Simulation summary

formula, space group, method, remark, "energy of mixing ΔE_mix (reference states: SrFeO3 and SrRuO3, both in space group Pm-3m) [meV per atom]"
Sr2FeRuO6, "Fm-3m, No. 225", LDA, doubtful: it includes the strain energy of another functional's geometry, 26.28